{"compound": "BN", "space_group": "F-43m, no. 216", "system": "B-site Ni, charge 0, spin 3/2, about Td symmetry, nucleus: B with 4 N at 1.56 to 1.57 Å, 4.44 Å from the atom with the most spin, mean of 12 alike", "method": "DD-PBE0 on HSE06 geometries", "isotropic ¹¹B hyperfine coupling constant [MHz]": -0.22, "A_dip(¹¹B) (A∥ = A_iso + 2A_dip) [MHz]": 0.30, "nuclear quadrupole coupling constant of ¹¹B [MHz]": -0.08, "atomic spin population (Voronoi partitioning) [electrons]": -0.001}